Calculated properties

Calculations on the gas-phase reaction SeCl(SMe) → SeCl + SMe with PBE0-D3(BJ) (remark: not checked against measurements) yield a bond-breaking enthalpy at 298 K of 241.8 kJ mol⁻¹ and a ΔS_rxn at 298 K and 1 bar of 142 J/(mol K).
With ωB97M-V//PBE0-D3(BJ), we obtain for the gas-phase reaction AsCl2(NEt2) → AsCl2 + NEt2 (remark: not checked against measurements) a bond-breaking enthalpy at 298 K of 243.6 kJ mol⁻¹, a reaction Gibbs energy, Δ_rG, at T = 298 K and p = 1 bar of 187 kJ mol⁻¹, a reaction Gibbs energy, Δ_rG, at T = 500 K and p = 1 bar of 148 kJ mol⁻¹ and a reaction Gibbs energy, Δ_rG, at T = 700 K and p = 1 bar of 109 kJ mol⁻¹.
With r2SCAN-D4//PBE0-D3(BJ), we obtain for the gas-phase reaction ReCp(CO)2(PF3) → ReCp(CO)(PF3) + CO (remark: not checked against measurements) a bond-breaking enthalpy at 298 K of 317.5 kJ mol⁻¹.
With CCSD(T)//PBE0-D3(BJ), we obtain for the gas-phase reaction ReCp(CO)2(py) → ReCp(CO)(py) + CO (py: pyridine) (remark: not checked against measurements; a ground state's spin is unsure) a bond-breaking enthalpy at 298 K of 262.2 kJ mol⁻¹.